We ran PBEsol on SnTa$_3$C$_4$ [Pm, #6] and found that its formation energy is 0.52 eV per atom.
When TaC [P6$_3$/mmc, #194] (starting from the NiAs-type structure) is calculated with PET-MAD-S 1.6 (machine-learned potential), the formation energy is -0.37 eV per atom. Experimentally, TaC (NaCl type, Fm-3m) has a formation enthalpy of -34.2 kcal/mol (298 K).
When ordered Ge$_{1.75}$Si$_{0.25}$C [P3m1, #156] is calculated with SCAN+rVV10, the formation energy is 0.59 eV per atom.
We ran PET-OMat-S (machine-learned potential) on NiCaSi$_2$ [P6$_3$/mmc, #194] and found that its formation energy is -0.56 eV per atom.
When ordered Sr$_{0.8}$Ca$_{0.2}$Te [R$\bar{3}$m, #166] is calculated with r²SCAN, the formation energy is -2.01 eV per atom.
When SnPt4S7Se3 [P3m1] is calculated with rev-vdW-DF2, the formation energy is -0.43 eV per atom.
We ran MACE-MPA-0+D3(BJ) (machine-learned potential) on BaAs$_2$O$_4$ [R$\bar{3}$m, #166] and found that its formation energy is -1.62 eV per atom.
We ran HSE06 on Sn$_2$TiSc$_3$N$_2$ [P3m1, #156] and found that its formation energy is -1.30 eV per atom.
We ran PBEsol on Ag$_5$HfMg$_4$ [P4/mmm, #123] and found that its formation energy is -0.19 eV per atom.
When CaMgAg3AuIn2 [R3m] (R3m order with 50% unlike pairs) is calculated with PBEsol, the formation energy is -0.31 eV per atom.
We ran r²SCAN on Hf$_3$WTi$_2$ [P4/mmm, #123] and found that its formation energy is 0.16 eV per atom.
When RbLiHgTe2 [I-4m2] is calculated with LDA, the formation energy is -0.78 eV per atom.
We ran optB86b-vdW on In$_2$CuAg$_2$Co [P3m1, #156] (remark: doubtful: it includes the strain energy of another functional's geometry) and found that its formation energy is 0.16 eV per atom.
When AlGeP [P3m1, #156] is calculated with HSE06 (remark: doubtful: it includes the strain energy of another functional's geometry), the formation energy is -0.42 eV per atom.
When InAuNb [P6$_3$/mmc, #194] is calculated with PBEsol, the formation energy is -0.03 eV per atom.
We ran SCAN on Ti4InP3 [P63/mmc] (remark: doubtful: it includes the strain energy of another functional's geometry) and found that its formation energy is -1.02 eV per atom.
When Ti3PtB4 [Pmmm] is calculated with PBEsol, the formation energy is -1.04 eV per atom.
When Ta6W5Co [Immm] is calculated with MACE-MPA-0 (machine-learned potential), the formation energy is -0.10 eV per atom.
We ran MACE-MPA-0 (machine-learned potential) on Ta2O5 [Cmmm] (started as Cmmm) and found that its formation energy is -3.04 eV per atom. Experiment gives Ta2O5 (β) a formation enthalpy of -489 kcal/mol (powder, 298.15 K, combustion bomb calorimetry).
We ran BLYP on Al$_2$CuCoRu$_2$Ti$_2$ [I$\bar{4}$, #82] (remark: doubtful: it includes the strain energy of another functional's geometry) and found that its formation energy is -0.60 eV per atom.
When CaBa$_2$B$_2$O$_6$ [R$\bar{3}$m, #166] is calculated with r²SCAN, the formation energy is -3.07 eV per atom.
When AlIn$_2$As$_2$Sb [P$\bar{3}$m1, #164] is calculated with PET-OMat-S (machine-learned potential), the formation energy is -0.05 eV per atom.
When InNiAu$_2$Co [P3m1, #156] is calculated with r²SCAN (remark: doubtful: it includes the strain energy of another functional's geometry), the formation energy is 0.23 eV per atom.
We ran PET-OMat-S (machine-learned potential) on NbCo3Te4 [P-43m] and found that its formation energy is -0.05 eV per atom.
We ran MACE-MPA-0 (machine-learned potential) on NiPdSi2 [Pmc21] and found that its formation energy is -0.52 eV per atom.
When ordered Hf$_{0.5}$Zr$_{0.5}$Al$_2$ [F$\bar{4}$3m, #216] is calculated with RPA@r2SCAN, the formation energy is -0.50 eV per atom.
When Ti$_4$Zr$_2$NbTaAs$_4$ [Amm2, #38] is calculated with HSE06 (remark: doubtful: it includes the strain energy of another functional's geometry), the formation energy is -0.92 eV per atom.
When InAg$_2$CuLa$_4$ [R$\bar{3}$m, #166] is calculated with PBEsol, the formation energy is -0.27 eV per atom.
When TiSiC2 [R3m] is calculated with r²SCAN, the formation energy is -0.23 eV per atom.
We ran LDA on Cu$_3$Rh$_5$ [Cmmm, #65] (remark: doubtful: it includes the strain energy of another functional's geometry) and found that its formation energy is 0.14 eV per atom.
When Pb$_5$Se$_5$O [C2/m, #12] is calculated with HSE06 (remark: doubtful: it includes the strain energy of another functional's geometry), the formation energy is -0.40 eV per atom.
We ran PBEsol on BiPd$_{12}$Mn$_2$Sb [I4/mmm, #139] (magnetic ordering: ferromagnetic) and found that its formation energy is -0.26 eV per atom.